First-principles data

Formula	System	Theory	Remark	ΔH(298 K) relative to separated reactants [kJ/mol]
product complex of the gas-phase protolysis Ti(N(CH3)2)2Cl2 + HCOOH → Ti(N(CH3)2)(HCOO)Cl2 + HN(CH3)2	spin singlet	r2SCAN-D4//ωB97X-D3(BJ)	not checked against measurements	-122.7